We ran r²SCAN+rVV10 on K2CaZr(C2O4)4·8H2O in I-4 and found that its Zr quadrupolar coupling magnitude is 5.58 MHz and its highest zero-field quadrupole resonance frequency of the Zr nuclei is 1.68 MHz.
When LaGaTiO5 in C2/c is calculated with r2SCAN, the Ga quadrupolar coupling magnitude is 12.6 MHz, the highest zero-field quadrupole resonance frequency of the Ga nuclei is 6.29 MHz, the principal EFG component V$_{zz}$ at the Ti site is -5.34 ×10²¹ V/m², the η of the EFG at Ti is 0.46, the Ti quadrupolar coupling magnitude is 31.9 MHz and the highest zero-field quadrupole resonance frequency of the Ti nuclei is 6.68 MHz.
When orthorhombic MnB in #63 is calculated with r2SCAN, the B quadrupolar coupling magnitude is 0.086 MHz and the highest zero-field quadrupole resonance frequency of the B nuclei is 0.045 MHz.
When trigonal NaTlNiCl$_{6}$ in #163 is calculated with r²SCAN+U+rVV10, the Cl quadrupolar coupling magnitude is 24.9 MHz and the highest zero-field quadrupole resonance frequency of the Cl nuclei is 13.3 MHz.